Computed values

| compound | symmetry | method | elastic shear modulus [GPa] | Young's modulus [GPa] |
|---|---|---|---|---|
| cubic Ni5Co3O8 | Im-3m, No. 229 | r²SCAN+U | 96 | 249 |
| orthorhombic WFeSi | Pnma, No. 62 | DFT-r2SCAN | 105 | 274 |
| trigonal Ti2Hg2O | P-3m1, No. 164 | DFT-r2SCAN | 49 | 128 |
| monoclinic Dy15H4O15F11 | Cm, No. 8 | DFT-r2SCAN | 71 | 184 |
| triclinic TiTaSb3S4 | P1, No. 1 | r²SCAN+D4 | 16 | 41 |
| monoclinic NaAlSe2 | Cc, No. 9 | DFT-r2SCAN | 15 | 38 |
| triclinic Ba9Sn11O30 | P1, No. 1 | DFT-r2SCAN | 98 | 242 |
| triclinic CaMg15Ge16AsN31 | P1, No. 1 | DFT-r2SCAN | 84 | 213 |
| Hf3Ta3N8 | P-6 | DFT-r2SCAN | 46 | 129 |
| cubic Sr3Zn3Te2O12 | Ia-3d, No. 230 | r²SCAN+rVV10 | 59 | 154 |
| rhombohedral BiCu7Sc6O14 | R-3, No. 148 | DFT-r2SCAN | 44 | 119 |
| Bi2W2O9 | Pbcn | DFT-r2SCAN | 52 | 125 |
| rhombohedral BiInSe3 | R3m, No. 160 | r²SCAN+rVV10 | 15 | 39 |
| orthorhombic Sc2Mo3O12 | - | DFT-r2SCAN | 24 | 57 |
| Bi31TcAs16S31Cl | Pm | r²SCAN+rVV10 | 22 | 55 |
| tetragonal TaPd2Pt | I4/mmm, No. 139 | DFT-r2SCAN | 98 | 259 |